| Formula | Space group | Functional | Mean atomic volume [Å³/atom] |
|---|---|---|---|
| RuPt | Pm-3m | r2SCAN+rVV10 | 15 |